Computed values

Ga₂O₃ in the amorphous state, O atom (bonded to 3 Ga; 3.48 Å from the defect) at an O vacancy holding one H (charge +1; as H on metal; the missing O was bonded to 3 Ga; nearest metals Ga at 1.9 Å, Ga at 2.2 Å, Ga at 2.2 Å, Ga at 3.2 Å and Ga at 3.4 Å); DFT-r2SCAN (remark: not checked against measurements; a learned potential made the glass; without the cell's charged background, about 0.2 eV higher per unit of positive charge; with the core hole its sign may differ); initial-state O 1s core-level binding energy shift relative to the O average in the defect-free film -0.01 eV; initial-state O 1s core-level binding energy shift relative to the same atom in the defect-free structure 0.15 eV
non-crystalline In-Zn oxide of metal composition In:Zn = 2:1, O atom (bonded to 3 In and 1 Zn; 3.92 Å from the defect) at an O vacancy holding two H (charge 0; as two H on metals; the missing O was bonded to 4 In; nearest metals In at 2.1 Å, In at 2.3 Å, In at 2.4 Å, In at 2.8 Å and Zn at 3.7 Å); DFT-r2SCAN (remark: not checked against measurements; a learned potential made the glass; with the core hole its sign may differ); initial-state O 1s core-level binding energy shift relative to the O average in the defect-free film -0.41 eV; initial-state O 1s core-level binding energy shift relative to the same atom in the defect-free structure 0.09 eV
amorphous In-Ga-Zn-O (In:Ga:Zn = 2:1:3), O atom (neighbours Zn at 2.07 Å (which has 4 O), In at 2.12 Å (6 O), In at 2.12 Å (6 O), Zn at 2.18 Å (4 O), Zn at 2.40 Å (5 O); 2.4 Å from the defect) at an O vacancy with one H 2.6 Å away (charge -1; as H on metal; the missing O was bonded to 3 In and 1 Zn; the metals nearest to the vacant site are In at 1.8 Å, Zn at 2.3 Å, In at 2.3 Å, In at 2.6 Å and Zn at 2.8 Å); DFT-r2SCAN (remark: not checked against measurements; a learned potential made the glass; it may ionize in a larger cell; metals trap two of the electrons, and in HSE06 such forms are almost never as stable as charge +1; without the cell's charged background, about 0.2 eV higher per unit of positive charge; with the core hole its sign may differ); initial-state O 1s core-level binding energy shift relative to the O average in the defect-free film -0.42 eV; initial-state O 1s core-level binding energy shift relative to the same atom in the defect-free structure -0.71 eV
amorphous In-Ga-Zn oxide (In:Ga:Zn = 1:2:1), O atom (bonded to 1 In, 2 Ga and 1 Zn; to 2 Ga and 1 Zn without the defect; 2.00 Å from the defect) at an O vacancy with one H 3.3 Å away (charge -1; as H on metal; the missing O was bonded to 2 Ga and 1 Zn; the metals nearest to the vacant site are In at 1.5 Å, Ga at 1.8 Å, Zn at 2.1 Å, In at 3.2 Å and Ga at 3.3 Å); DFT-r2SCAN (remark: not checked against measurements; a learned potential made the glass; metals trap two of the electrons, and in HSE06 such forms are almost never as stable as charge +1; without the cell's charged background, about 0.2 eV higher per unit of positive charge; with the core hole its sign may differ); initial-state O 1s core-level binding energy shift relative to the O average in the defect-free film -0.53 eV; initial-state O 1s core-level binding energy shift relative to the same atom in the defect-free structure -0.16 eV
amorphous In-Ga-Zn-O (In:Ga:Zn = 3:2:1), O atom (bonded to 2 In and 1 Zn; to 2 In and 2 Zn without the defect; 1.73 Å from the defect) at interstitial H (charge -1; as a hydroxyl; nearest metals Zn at 2.2 Å, Zn at 2.4 Å, Zn at 2.5 Å, In at 3.0 Å and In at 3.1 Å); DFT-r2SCAN (remark: not checked against measurements; a learned potential made the glass; the structure isn't a minimum in HSE06; it may ionize in a larger cell; metals trap two of the electrons, and in HSE06 such forms are almost never as stable as charge +1; without the cell's charged background, about 0.2 eV higher per unit of positive charge; with the core hole its sign may differ); initial-state O 1s core-level binding energy shift relative to the O average in the defect-free film -0.46 eV; initial-state O 1s core-level binding energy shift relative to the same atom in the defect-free structure -0.15 eV
non-crystalline In-Zn oxide of metal composition In:Zn = 1:5, O atom (bonded to 1 In and 3 Zn; 3.33 Å from the defect) at interstitial H (charge -1; as H on metal; nearest metals Zn at 1.7 Å, Zn at 1.7 Å, Zn at 2.9 Å, Zn at 3.1 Å and Zn at 3.2 Å); DFT-r2SCAN (remark: not checked against measurements; a learned potential made the glass; usually not the lowest form at this charge; without the cell's charged background, about 0.2 eV higher per unit of positive charge; with the core hole its sign may differ); initial-state O 1s core-level binding energy shift relative to the O average in the defect-free film -0.21 eV; initial-state O 1s core-level binding energy shift relative to the same atom in the defect-free structure -0.34 eV
amorphous In-Ga-Zn-O (In:Ga:Zn = 4:1:1), O atom (bonded to 1 In, 1 Ga and 1 Zn; 3.91 Å from the defect) at interstitial H (charge +1; as a hydroxyl; nearest metals Zn at 2.5 Å, In at 2.6 Å, In at 2.6 Å, In at 3.3 Å and Zn at 3.4 Å); DFT-r2SCAN (remark: not checked against measurements; a learned potential made the glass; without the cell's charged background, about 0.2 eV higher per unit of positive charge; with the core hole its sign may differ); initial-state O 1s core-level binding energy shift relative to the O average in the defect-free film 0.06 eV; initial-state O 1s core-level binding energy shift relative to the same atom in the defect-free structure 0.14 eV
amorphous In-Ga-Zn oxide (In:Ga:Zn = 3:1:1), O atom (bonded to 2 In and 1 Ga; 2.90 Å from the defect) at an O vacancy holding two H (charge +2; as one H on metal and a hydroxyl; the missing O was bonded to 2 In and 1 Ga; nearest metals Ga at 1.7 Å, In at 2.3 Å, In at 2.9 Å, In at 3.3 Å and Zn at 3.4 Å); DFT-r2SCAN (remark: not checked against measurements; a learned potential made the glass; includes a lasting rearrangement of the glass; without the cell's charged background, about 0.2 eV higher per unit of positive charge; with the core hole its sign may differ); initial-state O 1s core-level binding energy shift relative to the O average in the defect-free film 0.32 eV; initial-state O 1s core-level binding energy shift relative to the same atom in the defect-free structure 0.24 eV
amorphous In-Ga-Zn oxide (In:Ga:Zn = 1:4:1), O atom (bonded to 1 In and 2 Ga; 3.75 Å from the defect) at interstitial H (charge -1; as H on metal; nearest metals Zn at 1.7 Å, Zn at 1.7 Å, Ga at 2.6 Å, Ga at 3.1 Å and In at 3.3 Å); DFT-r2SCAN (remark: not checked against measurements; a learned potential made the glass; usually not the lowest form at this charge; without the cell's charged background, about 0.2 eV higher per unit of positive charge; with the core hole its sign may differ); initial-state O 1s core-level binding energy shift relative to the O average in the defect-free film 0.13 eV; initial-state O 1s core-level binding energy shift relative to the same atom in the defect-free structure 0.03 eV
amorphous In-Ga-Zn-O (In:Ga:Zn = 2:1:1), O atom (bonded to 3 In and 1 Ga; 3.24 Å from the defect) at an O vacancy holding one H (charge +1; as H on metal; the missing O was bonded to 3 In and 1 Zn; nearest metals In at 2.0 Å, Zn at 2.0 Å, In at 2.3 Å, In at 2.4 Å and Ga at 3.2 Å); DFT-r2SCAN (remark: not checked against measurements; a learned potential made the glass; without the cell's charged background, about 0.2 eV higher per unit of positive charge; with the core hole its sign may differ); initial-state O 1s core-level binding energy shift relative to the O average in the defect-free film 0.00 eV; initial-state O 1s core-level binding energy shift relative to the same atom in the defect-free structure 0.10 eV
non-crystalline In-Zn oxide of metal composition In:Zn = 1:3, O atom (bonded to 2 In and 2 Zn; 3.20 Å from the defect) at interstitial H (charge -1; as H on metal; nearest metals Zn at 1.6 Å, Zn at 1.9 Å, In at 2.2 Å, Zn at 3.0 Å and Zn at 3.1 Å); DFT-r2SCAN (remark: not checked against measurements; a learned potential made the glass; usually not the lowest form at this charge; without the cell's charged background, about 0.2 eV higher per unit of positive charge; with the core hole its sign may differ); initial-state O 1s core-level binding energy shift relative to the O average in the defect-free film 0.01 eV; initial-state O 1s core-level binding energy shift relative to the same atom in the defect-free structure -0.14 eV
amorphous In-Ga-Zn-O (In:Ga:Zn = 1:3:2), O atom (bonded to 3 Ga; 2.83 Å from the defect) at an O vacancy holding one H (charge +1; as H on metal; the missing O was bonded to 3 Ga; nearest metals Ga at 1.8 Å, Ga at 1.8 Å, Ga at 3.3 Å, Ga at 3.4 Å and Ga at 3.4 Å); DFT-r2SCAN (remark: not checked against measurements; a learned potential made the glass; without the cell's charged background, about 0.2 eV higher per unit of positive charge; with the core hole its sign may differ); initial-state O 1s core-level binding energy shift relative to the O average in the defect-free film 0.42 eV; initial-state O 1s core-level binding energy shift relative to the same atom in the defect-free structure -0.16 eV
non-crystalline Ga-Zn oxide of metal composition Ga:Zn = 1:2, O atom (bonded to 1 Ga and 2 Zn; 3.78 Å from the defect) at interstitial H (charge -1; as a hydroxyl; nearest metals Zn at 2.5 Å, Ga at 2.5 Å, Zn at 2.6 Å, Zn at 2.7 Å and Zn at 3.0 Å); DFT-r2SCAN (remark: not checked against measurements; a learned potential made the glass; metals trap two of the electrons, and in HSE06 such forms are almost never as stable as charge +1; includes a lasting rearrangement of the glass; without the cell's charged background, about 0.2 eV higher per unit of positive charge; with the core hole its sign may differ); initial-state O 1s core-level binding energy shift relative to the O average in the defect-free film -0.14 eV; initial-state O 1s core-level binding energy shift relative to the same atom in the defect-free structure 0.12 eV
amorphous In-Ga-Zn oxide (In:Ga:Zn = 2:1:2), O atom (bonded to 1 In and 2 Zn; 2.98 Å from the defect) at interstitial H (charge -1; as H on metal; nearest metals In at 1.8 Å, Zn at 1.9 Å, Ga at 2.7 Å, Zn at 2.8 Å and In at 3.6 Å); DFT-r2SCAN (remark: not checked against measurements; a learned potential made the glass; usually not the lowest form at this charge; includes a lasting rearrangement of the glass; without the cell's charged background, about 0.2 eV higher per unit of positive charge; with the core hole its sign may differ); initial-state O 1s core-level binding energy shift relative to the O average in the defect-free film 0.17 eV; initial-state O 1s core-level binding energy shift relative to the same atom in the defect-free structure -0.07 eV
amorphous In-Ga-Zn-O (In:Ga:Zn = 5:1:6), O atom (bonded to 1 In and 3 Zn; 3.32 Å from the defect) at interstitial H (charge +1; as a hydroxyl; nearest metals Zn at 2.4 Å, Ga at 2.5 Å, In at 2.7 Å, In at 2.7 Å and In at 3.0 Å); DFT-r2SCAN (remark: not checked against measurements; a learned potential made the glass; includes a lasting rearrangement of the glass; without the cell's charged background, about 0.2 eV higher per unit of positive charge; with the core hole its sign may differ); initial-state O 1s core-level binding energy shift relative to the O average in the defect-free film 0.76 eV; initial-state O 1s core-level binding energy shift relative to the same atom in the defect-free structure -0.04 eV
non-crystalline In-Zn oxide of metal composition In:Zn = 1:2, O atom (bonded to 3 In and 1 Zn; 3.93 Å from the defect) at an O vacancy holding two H (charge +2; as one H on metal and a hydroxyl; the missing O was bonded to 1 In and 3 Zn; nearest metals Zn at 1.9 Å, Zn at 2.0 Å, In at 2.2 Å, Zn at 2.2 Å and Zn at 2.8 Å); DFT-r2SCAN (remark: not checked against measurements; a learned potential made the glass; without the cell's charged background, about 0.2 eV higher per unit of positive charge; with the core hole its sign may differ); initial-state O 1s core-level binding energy shift relative to the O average in the defect-free film -0.03 eV; initial-state O 1s core-level binding energy shift relative to the same atom in the defect-free structure -0.01 eV